We ran r2SCAN+rVV10//rev-vdW-DF2 on the reaction Al(N(CH3)2)2* → Al(N(CH3)2)* + N(CH3)2* on Al/Rh-terminated RhAl(110) precovered with 11.9 Al per nm² (1.01 nm² cell) (remark: the same calculation in rev-vdW-DF2 missed its lab check on clean surfaces' barriers) and found that its activation energy from the adsorbed reactant is 0.85 eV, its reverse Ea relative to isolated adsorbed products is 1.26 eV and its difference in gas-referenced transition-state energy between the covered and clean surfaces (covered − clean) is 0.54 eV.
We ran rev-vdW-DF2 on CH3CH2OH* → CH3CHOH* + H* on Ru(0001) at a TMM precoverage of 2.9 nm⁻² (1.02 nm² cell, tmm: trimethylenemethane) (remark: this method missed its lab check on clean surfaces' barriers) and found that its activation energy from the adsorbed reactant is 1.31 eV, its reverse Ea relative to isolated adsorbed products is 0.84 eV and its transition-state energy referenced to the vapor-phase reactant is 1.00 eV.
We ran rev-vdW-DF2 on the reaction CH2CHCH2* → CH2CHCH* + H* on Al-terminated Ni2Al3(10-11) (remark: this method missed its lab check) and found that its activation energy from the adsorbed reactant is 1.32 eV.
We ran rev-vdW-DF2 on CCCH2CH2CH(O)CO* → CCCH2CH2CH(C)O* + O* on Ir(100) (remark: this method missed its lab check) and found that its activation energy from the adsorbed reactant is 1.19 eV.
When the reaction Rh(acac)(cod)* → Rh(CH3C(O)CHC(CH2)O)(cod)* + H* on Rh(111) precovered with 11.4 Al per nm² (1.57 nm² cell, acac: acetylacetonate, cod: 1,5-cyclooctadiene) is calculated with rev-vdW-DF2 (remark: this method missed its lab check on clean surfaces' barriers; a bond is so stretched that an adsorbate may be little more than its pieces; the layer has a lower arrangement that the search missed; the surface itself rearranges; the search may have missed a lower arrangement of the layer), the activation energy from the adsorbed reactant is 1.53 eV.
We ran RPBE//rev-vdW-DF2 on F transfer from adsorbed CH3F to the Mo/Si-terminated tetragonal MoSi2(110) surface to give CH3* and F* and found that its activation energy from the adsorbed reactant is 0.87 eV and its transition-state energy referenced to the vapor-phase reactant is 0.91 eV.
When the reaction NiCp(NO)* → Ni(cyclo[CCHCHCHCH])(NO)* + H* on Al/Ni-terminated NiAl(110) precovered with 4.3 C2H5 per nm² (0.94 nm² cell) is calculated with r2SCAN+rVV10//rev-vdW-DF2 (remark: the same calculation in rev-vdW-DF2 missed its lab check on clean surfaces' barriers; the layer rearranges into a higher form than its reference, and a lower one may exist; the barrier may be too high, as the path starts above the reactants' lowest state), the activation energy from the adsorbed reactant is 1.83 eV.
When the reaction AlH3(N(CH3)3)* → AlH2(N(CH3)3)* + H* on Al-terminated RuAl(100) precovered with 1.9 chd per nm² (1.61 nm² cell, chd: 1,3-cyclohexadiene) is calculated with rev-vdW-DF2 (remark: this method missed its lab check on clean surfaces' barriers), the activation energy from the adsorbed reactant is 0.75 eV and the transition-state energy referenced to the vapor-phase reactant is -1.54 eV.
When the reaction Al(N(CH3)2)2(Cp)* → Al(N(CH3)2)2* + (Cp)* on Al/Cu-terminated η2-CuAl(001) (axes b < c < a) is calculated with RPBE//rev-vdW-DF2 (remark: an adsorbate's ring lies on the surface, and has nearly left its metal; the barrier may be too low, as DFT didn't follow the whole path), the activation energy from the adsorbed reactant is 0.47 eV.
We ran RPBE//rev-vdW-DF2 on the reaction CH3C(CH3)CH3* → CH3C(CH2)CH3* + H* on Hf/N-terminated HfN(100) and found that its activation energy from the adsorbed reactant is 1.46 eV.
When CH3CH2OH* → CH3CH2O* + H* on Mo(110) already carrying 3.6 × 10¹⁴ PF3/cm² (A = 1.12 nm²) is calculated with RPBE//rev-vdW-DF2, the activation energy from the adsorbed reactant is 0.51 eV, the reverse Ea relative to isolated adsorbed products is 1.53 eV and the difference in gas-referenced transition-state energy between the covered and clean surfaces (covered − clean) is -0.11 eV.
When the reaction Cu(P(CH3)3)(Cp)* → Cu(Cp)* + P(CH3)3* on Al-terminated θ-CuAl2(001) precovered with 3.3 (Cp) per nm² (A = 1.83 nm²) is calculated with RPBE//rev-vdW-DF2 (remark: the barrier may be far too high, as the path may not begin at the reactant's lowest pose; the layer rearranges into a higher form than its reference, and a lower one may exist; the search may have missed a lower arrangement of the layer; the reactant is unbound in this method, so this means little), the activation energy from the adsorbed reactant is 2.25 eV.